DFT results

formula, system, method, remark, result
amorphous Ga-Zn oxide (Ga:Zn = 1:2), "Zn atom (bonded to 4 O; 3.27 Å from the defect) at interstitial H (charge -1; as H on metal; nearest metals Ga at 1.6 Å, Ga at 2.4 Å, Zn at 3.0 Å, Zn at 3.2 Å and Zn at 3.3 Å)", HSE06 on r²SCAN geometries, "such values missed their lab check; a learned potential made the glass; usually not the lowest form at this charge; includes a lasting rearrangement of the glass; the sign means little, as η is near 1", C_Q (e²qQ/h) of ⁶⁷Zn -18.8 MHz
amorphous Ga-Zn oxide (Ga:Zn = 1:5), "Zn atom (bonded to 3 O; to 4 O without the defect; 2.53 Å from the defect) at an O vacancy with one H 2.3 Å away (charge -1; as H on metal; the missing O was bonded to 2 Ga and 1 Zn; the metals nearest to the vacant site are Ga at 1.6 Å, Ga at 1.8 Å, Zn at 2.5 Å, Zn at 2.9 Å and Zn at 3.3 Å)", LAK on r²SCAN geometries, "such values missed their lab check; a learned potential made the glass; metals trap two of the electrons, and in HSE06 such forms are almost never as stable as charge +1", C_Q (e²qQ/h) of ⁶⁷Zn 46.2 MHz
amorphous In-Zn oxide (In:Zn = 1:5), "Zn atom (bonded to 4 O; 2.51 Å from the defect) at two interstitial H from a split H2 (charge 0; as one H on metal and a hydroxyl; the metals nearest to either H are Zn at 1.6 Å, Zn at 2.4 Å, Zn at 2.5 Å, In at 2.6 Å and In at 2.7 Å)", DFT (r2SCAN), such values missed their lab check; a learned potential made the glass; includes a lasting rearrangement of the glass, C_Q (e²qQ/h) of ⁶⁷Zn 11.2 MHz; quadrupole asymmetry parameter η 0.86
a-InZnO (In:Zn = 1:2), "Zn atom (bonded to 4 O; 2.45 Å from the defect) at interstitial H (charge +1; as a hydroxyl; nearest metals Zn at 2.3 Å, Zn at 2.4 Å, Zn at 2.5 Å, In at 2.6 Å and Zn at 2.7 Å)", DFT (r2SCAN), such values missed their lab check; a learned potential made the glass; includes a lasting rearrangement of the glass, C_Q (e²qQ/h) of ⁶⁷Zn 14.3 MHz; quadrupole asymmetry parameter η 0.68
a-GaZnO (Ga:Zn = 2:1), "Zn atom (bonded to 4 O; 3.46 Å from the defect) at interstitial H (charge -1; as a hydroxyl; nearest metals Ga at 2.4 Å, Zn at 2.7 Å, Ga at 2.7 Å, Ga at 3.0 Å and Zn at 3.1 Å)", HSE06 on r²SCAN geometries, such values missed their lab check; a learned potential made the glass; metals trap two of the electrons, C_Q (e²qQ/h) of ⁶⁷Zn 23.9 MHz
a-InZnO (In:Zn = 1:3), "Zn atom (bonded to 4 O; 3.37 Å from the defect) at interstitial H (charge -1; as H on metal; nearest metals Zn at 1.6 Å, Zn at 2.4 Å, Zn at 2.4 Å, Zn at 2.7 Å and Zn at 3.2 Å)", HSE06 on r²SCAN geometries, such values missed their lab check; a learned potential made the glass; usually not the lowest form at this charge; includes a lasting rearrangement of the glass, C_Q (e²qQ/h) of ⁶⁷Zn -12.6 MHz
amorphous 1:3:6 indium-gallium-zinc oxide, "Zn atom (bonded to 4 O; 3.22 Å from the defect) at interstitial H (charge +1; as a hydroxyl; nearest metals Zn at 2.4 Å, Zn at 2.4 Å, Zn at 2.5 Å, In at 2.8 Å and Ga at 2.8 Å)", DFT (r2SCAN), such values missed their lab check; a learned potential made the glass; includes a lasting rearrangement of the glass, C_Q (e²qQ/h) of ⁶⁷Zn -22.2 MHz; quadrupole asymmetry parameter η 0.57